Simulation summary

Task: estimate the PBE result for Zr4Nb2CN5 in Pm (+2% biaxial strain in the (100) plane, other dimensions held).
Answer: density of states within about 0.4 eV of the Fermi level 0.354 states/eV per atom